Calculated properties

Q: What does r2SCAN give for Ba2CuF7 in C2/c?
A: The volume is 15.8 Å³ per atom.

Q: What does r2SCAN give for BaPd2Si2 in C2/m?
A: The electrons per atom (filled shells, Ba 5p) is 6.0, the band centre from the Fermi level (filled shells, Ba 5p) is -13.89 eV, the electrons per atom (filled shells, Pd 4d) is 9.3, the band centre from the Fermi level (filled shells, Pd 4d) is -3.95 eV, the electrons per atom (filled shells, Si 3p) is 3.1 and the band centre from the Fermi level (filled shells, Si 3p) is -3.07 eV.

Task: estimate the r2SCAN result for Y8As3PS4 in R-3m.
Answer: permittivity at 633 nm (ε1) 2.4 and permittivity at 633 nm (ε2) 0.82

Q: What does r2SCAN give for Ba16Rh3Au5 in Cm?
A: The theoretical band gap with spin-orbit coupling is 0.00 eV.

Q: What does HSE06 give for Li2ScIO6 in R3?
A: The theoretical least direct gap is 4.95 eV, the theoretical band gap with spin-orbit coupling is 4.67 eV and the theoretical least direct gap with spin-orbit coupling is 4.95 eV.

Q: What does r2SCAN give for Sc5RuGa2 in Pbam?
A: The field gradient Vzz (Ru) is -12.3 ×10²¹ V/m², the field gradient's asymmetry (Ru) is 0.25, the quadrupole coupling size (Ru) is 137 MHz, the highest NQR line (Ru) is 40.4 MHz, the field gradient Vzz (Ga) is 8.10 ×10²¹ V/m² and the field gradient's asymmetry (Ga) is 0.06.

Task: estimate the r2SCAN+U+rVV10 result for CsFeH3CP2O10 in P21/c.
Answer: mean Bader basin volume (Cs) 36.9 Å³, mean Bader basin volume (Fe) 7.5 Å³, mean Bader basin volume (H) 1.4 Å³, mean Bader basin volume (C) 5.1 Å³, mean Bader basin volume (P) 2.8 Å³ and mean Bader basin volume (O) 16.5 Å³

Q: What does r2SCAN give for BeAlB in F-43m?
A: The interband onset is 2.59 eV, the sunlight absorbed by an opaque piece is 67 %, the daylight through a 10 nm film is 63 % and the mean interband ε2 from 800 to 2500 nm is 0.02.

Q: What does r2SCAN give for Ca3Pd2Au4 in C2/m?
A: The mean Bader charge (Ca) is 1.44 e, the mean Bader charge (Pd) is -0.55 e and the mean Bader charge (Au) is -0.81 e.

Task: estimate the r2SCAN result for SbP2O7 in P21/c.
Answer: mean Bader basin volume (Sb) 12.0 Å³, mean Bader basin volume (P) 2.9 Å³ and mean Bader basin volume (O) 16.7 Å³

Task: estimate the r2SCAN result for FeCo4Al3 in P4/mmm.
Answer: site moments (Fe) 3.03 μB

Task: estimate the r2SCAN result for Mg2Rh2Ga in P4/mbm.
Answer: resistivity times mean free path along worst axis 39.9 ×10⁻¹⁶ Ω m²

Q: What does r2SCAN give for YBi2O4Te in P4/mmm?
A: The energy of formation is -1.93 eV per atom.

Q: What does r2SCAN+rVV10 give for RbIn2AcBr6 in R3?
A: The nearest neighbours (Ac–Br) is 3.03 Å, the nearest neighbours (In–Br) is 3.12 Å and the nearest neighbours (Rb–Br) is 3.32 Å.

Q: What does r2SCAN give for Co2PtSi2 in P4/mbm?
A: The mean Bader charge (Co) is -0.28 e, the mean Bader charge (Pt) is -0.68 e and the mean Bader charge (Si) is 0.62 e.

Q: What does r2SCAN give for Cu3Nb14S24 in P1?
A: The volume is 18.3 Å³ per atom.

Q: What does r2SCAN give for Sc2InP in R-3m?
A: The electrons per atom (filled shells, P 3p) is 4.0 and the band centre from the Fermi level (filled shells, P 3p) is -3.21 eV.

Q: What does r2SCAN give for CaScAgAu in P4mm?
A: The quadrupole coupling size (Sc) is 5.53 MHz, the highest NQR line (Sc) is 1.18 MHz, the field gradient Vzz (Ag) is -1.25 ×10²¹ V/m² and the field gradient's asymmetry (Ag) is 0.00.

Q: What does r2SCAN give for Mg4TiPt5 in P4/mmm?
A: The states at the Fermi level per eV per atom of its element (Ti 3d) is 1.43 and the states at the Fermi level per eV per atom of its element (Pt 5d) is 0.21.

Task: estimate the HSE06 result for Cu2CoF6 in Cc.
Answer: sizes of the largest moments within atomic spheres (Co) 2.62 μB and sizes of the largest moments within atomic spheres (Cu) 0.80 μB

Task: estimate the r2SCAN result for ScHf2Al9 in P4/mmm.
Answer: mean Bader charge (Sc) 1.25 e, mean Bader charge (Hf) 0.69 e and mean Bader charge (Al) -0.29 e

Q: What does r2SCAN give for Y3Co2Ga4 in C2/m (remark: metallic, and in good metals electrons carry most of the heat)?
A: The bulk over shear modulus is 1.61, the longitudinal sound speed is 4.91 km/s, the transverse sound speed is 2.86 km/s, the mean sound speed is 3.18 km/s, the Debye temperature is 351 K and the minimum lattice thermal conductivity is 0.82 W/(m K).

Q: What does r2SCAN+rVV10 give for Sr6P3O in Cmc21?
A: The net moment is 0.08 μB per atom.

Task: estimate the r2SCAN result for VFe4Co in P4/mmm.
Answer: net moment 1.74 μB per atom